{"compound": "RuPdNi2Ge4", "space_group": "Pm, No. 6", "method": "DFT-LDA", "formation energy [eV/atom]": -0.37}
{"compound": "Fe6Ga2C", "space_group": "P4/mmm, No. 123", "system": "-2.4% equibiaxial strain in (100)", "method": "DFT-LDA", "computed band gap [eV]": 0.00}